DFT results

Cs4TeS5 (Cm) by r2SCAN+rVV10 → volume 34.6 Å³ per atom
Au₄Mg₂K (No. 139) by PBE → density 9.81 g/cm³, energy above competing phases 106 meV/atom, cohesive energy 2.67 eV/atom, states at Fermi level 0.24 per eV per atom